DFT results

PBEsol on HSE06 geometries predicts that a titanium–fluorine defect pair (Ti_Mg–F_O) in MgO (magnesium oxide) (charge +1, spin 1, about C4v symmetry, nucleus: O with 5 Mg at 2.09 to 2.14 Å and 1 Ti at 2.13 Å, 2.13 Å from the atom with the most spin, mean of 4 alike) has a ¹⁷O Fermi contact term of 1.48 MHz, an anisotropic ¹⁷O hyperfine coupling constant b (A∥ = a + 2b) of -2.38 MHz, a quadrupolar coupling constant χ of oxygen-17 of 0.50 MHz and a spin-up minus spin-down electron count in the atom's Voronoi cell of 0.039 electrons. hybrid DFT (HSE06) gives Li on Zn's site next to a vacancy of O in wurtzite ZnO (P63mc) (charge 0, spin 1/2, about Cs symmetry, nucleus: O with 4 Zn at 1.94 to 2.00 Å, 3.22 Å from the atom with the most spin, mean of 2 alike) (remark: this charge is never the stable one) a ¹⁷O Fermi contact term of -24.9 MHz, an anisotropic ¹⁷O hyperfine coupling constant b (A∥ = a + 2b) of -5.01 MHz, a quadrupolar coupling constant χ of oxygen-17 of -0.79 MHz, an EFG asymmetry parameter η of 0.15, a spin-up minus spin-down electron count in the atom's Voronoi cell of 0.032 electrons and a s contribution to the site's PAW-sphere spin magnetisation of 0.003 electrons.